Simulation summary

## La$_2$FeO$_5$ in Pnma, orthorhombic
r²SCAN+U results
calculated whole band gap of the insulating spin: 2.60 eV

## C13H13N3O in Pc
r²SCAN+rVV10 shifted to the HSE06 gap results
onset of direct absorption at 1 per μm: 3.94 eV
calculated onset above band gap: 0.00 eV
onset of direct absorption at 10 per μm: 3.96 eV
direct absorption at 589 nm: 0.00 per μm
efficiency of an ideal solar cell 0.5 μm thick by direct absorption: 0.1 %

## NH$_4$Zn$_4$(NH$_3$)(PO$_4$)$_3$ in P$\bar{1}$, triclinic
r2SCAN results
energy above hull: 0.0 meV/atom
cohesive energy: 4.34 eV/atom
density: 3.11 g/cm³

## SrYZn$_{10}$ in Pmmm, orthorhombic
r2SCAN results
field gradient Vzz (Sr): 1.58 ×10²¹ V/m²
field gradient's asymmetry (Sr): 0.72
quadrupole coupling size (Sr): 11.6 MHz
highest NQR line (Sr): 1.85 MHz
field gradient Vzz (Y): -1.63 ×10²¹ V/m²
field gradient's asymmetry (Y): 0.97

## Ir$_4$InSn$_6$ in I$\bar{4}$2m, tetragonal
r2SCAN results
bulk modulus: 126 GPa

## La2Ni4CuB4 in C2/m
r2SCAN results
interband ε2 (0.5 eV): 32
interband ε2 (0.75 eV): 22
interband ε2 (1 eV): 23
interband ε2 (1.25 eV): 28
interband ε2 (1.5 eV): 27
interband ε2 (2 eV): 20

## RbSrRu2O8 in C2/m
r2SCAN results
net moment: 0.25 μB per atom

## Au$_4$GaGe in P4/mmm, tetragonal
r2SCAN results
nearest neighbours (Au–Ga): 2.63 Å
nearest neighbours (Au–Ge): 2.66 Å

## YSb3Te6 in P21/m
r²SCAN+rVV10 shifted to the HSE06 gap results
refractive index at long wavelengths: 4.32
electronic permittivity: 18.6
refractive index at 589 nm: 5.00
birefringence at long wavelengths: 0.164
birefringence at 589 nm: 0.490
onset of direct absorption at 1 per μm: 0.91 eV

## Ta2Se3S in P-6m2
HSE06 results
calculated band gap: 0.00 eV

## Rb$_2$Fe$_2$I$_7$ in Cm, monoclinic
r²SCAN+U+rVV10 results
other spins edge below the valence band top: 0.22 eV
other spins edge above the conduction band bottom: 2.72 eV

## Zr4CoAu in P4/mcc
r2SCAN results
elastic constant (C11): 164 GPa
elastic constant (C12): 134 GPa
elastic constant (C13): 87.1 GPa
elastic constant (C33): 168 GPa
elastic constant (C44): 33.9 GPa
elastic constant (C66): 12.9 GPa

## Cr3Mn in P4/mmm
r2SCAN results
remark: metallic, and in good metals electrons carry most of the heat
bulk over shear modulus: 0.64
longitudinal sound speed: 5.40 km/s
transverse sound speed: 3.85 km/s
mean sound speed: 4.17 km/s
Debye temperature: 521 K
minimum lattice thermal conductivity: 1.3 W/(m K)

## Ti$_2$VIr in Ama2, orthorhombic
r2SCAN results
density: 9.45 g/cm³

## Cs$_2$(PF$_6$)I in R$\bar{3}$m, rhombohedral
r2SCAN results
energy above hull: 4 meV/atom
cohesive energy: 3.91 eV/atom
density: 3.51 g/cm³
formation energy with spin-orbit coupling: -2.781 eV/atom

## Y$_4$Sb$_2$PTe in P2/m, monoclinic
r²SCAN+rVV10 results
colour CIELAB (L*): 65
colour CIELAB (a*): 1
colour CIELAB (b*): -1
colour CIELAB (C*): 1